DFT results

With r2SCAN+rVV10, we obtain for Y4BS3 in Cmmm an elongation of the equilibrium shape of 1.05, a flatness of the equilibrium shape of 1.008, a share of the equilibrium shape on its main form of face of 66 %, a mean surface energy of the equilibrium shape of 1.01 J/m², a formation energy of a 5 nm particle of -1.721 eV per atom and a sphericity of the equilibrium shape of 0.81.
Calculations on Hf2Ti3Ge4 in P21/c with r2SCAN+rVV10 yield an elongation of the equilibrium shape of 1, a flatness of the equilibrium shape of 1.055, a share of the equilibrium shape on its main form of face of 18 %, a mean surface energy of the equilibrium shape of 2.14 J/m², a formation energy of a 5 nm particle of -0.568 eV per atom and a sphericity of the equilibrium shape of 0.96.
Calculations on NaLiBeF4 in Pnma with DFT-r2SCAN yield an elongation of the equilibrium shape of 1.09, a flatness of the equilibrium shape of 1.11, a share of the equilibrium shape on its main form of face of 39 %, a mean surface energy of the equilibrium shape of 0.49 J/m², a formation energy of a 5 nm particle of -3.251 eV per atom and a sphericity of the equilibrium shape of 0.919.
With DFT-r2SCAN, we obtain for ZrPt8 in I4/mmm an elongation of the equilibrium shape of 1.09, a flatness of the equilibrium shape of 1, a share of the equilibrium shape on its main form of face of 54 %, a mean surface energy of the equilibrium shape of 1.89 J/m², a formation energy of a 5 nm particle of -0.307 eV per atom and a sphericity of the equilibrium shape of 0.94.
With DFT-r2SCAN, we obtain for LuHfN2 in R-3m an elongation of the equilibrium shape of 1, a flatness of the equilibrium shape of 1, a share of the equilibrium shape on its main form of face of 99 %, a mean surface energy of the equilibrium shape of 1.529 J/m², a formation energy of a 5 nm particle of -1.853 eV per atom and a sphericity of the equilibrium shape of 0.81.
With DFT-r2SCAN, we obtain for Ni2Ga in P63/mmc an elongation of the equilibrium shape of 1, a flatness of the equilibrium shape of 1.09, a share of the equilibrium shape on its main form of face of 42 %, a mean surface energy of the equilibrium shape of 1.85 J/m², a formation energy of a 5 nm particle of -0.136 eV per atom and a sphericity of the equilibrium shape of 0.96.
With r2SCAN+rVV10, we obtain for InSn4Te5 in R-3m an elongation of the equilibrium shape of 1.02, a flatness of the equilibrium shape of 1, a share of the equilibrium shape on its main form of face of 49 %, a mean surface energy of the equilibrium shape of 0.36 J/m², a formation energy of a 5 nm particle of -0.206 eV per atom and a sphericity of the equilibrium shape of 0.93.
With r2SCAN+U+rVV10, we obtain for delafossite CuFeO2 in R-3m an elongation of the equilibrium shape of 1.7, a flatness of the equilibrium shape of 1, a share of the equilibrium shape on its main form of face of 82 %, a mean surface energy of the equilibrium shape of 1.08 J/m², a formation energy of a 5 nm particle of -1.164 eV per atom and a sphericity of the equilibrium shape of 0.84.
With DFT-r2SCAN, we obtain for Er4P3Te in P63/mmc an elongation of the equilibrium shape of 1, a flatness of the equilibrium shape of 1.09, a mean surface energy of the equilibrium shape of 1.23 J/m², a formation energy of a 5 nm particle of -1.621 eV per atom, a sphericity of the equilibrium shape of 0.95 and a share of the equilibrium shape on {0001} of 14.1 %.
With DFT-r2SCAN, we obtain for ThCu2Ga2 in P4/nmm an elongation of the equilibrium shape of 1.01, a flatness of the equilibrium shape of 1, a share of the equilibrium shape on its main form of face of 35 %, a mean surface energy of the equilibrium shape of 1.48 J/m², a formation energy of a 5 nm particle of -0.276 eV per atom and a sphericity of the equilibrium shape of 0.96.
Calculations on Sc5C in R-3m with DFT-r2SCAN yield an elongation of the equilibrium shape of 1, a flatness of the equilibrium shape of 1.17, a mean surface energy of the equilibrium shape of 1.259 J/m², a formation energy of a 5 nm particle of -0.029 eV per atom and a sphericity of the equilibrium shape of 0.92.
Calculations on ScRuZn2 in I4/mmm with DFT-r2SCAN yield an elongation of the equilibrium shape of 1.02, a flatness of the equilibrium shape of 1, a mean surface energy of the equilibrium shape of 1.71 J/m², a formation energy of a 5 nm particle of -0.237 eV per atom and a sphericity of the equilibrium shape of 0.95.